Computed values

crystal; symmetry; method; result
Ba5GeSb2; Pnma, orthorhombic; r2SCAN+rVV10; "electron mass (along b) 0.60 m_e; electron mass (along c) 0.96 m_e; electron mass (along a) 1.1 m_e"
Ta3SiTe6; Pnma, orthorhombic; r2SCAN+rVV10; states at Fermi level with spin-orbit coupling 0.37 per eV per atom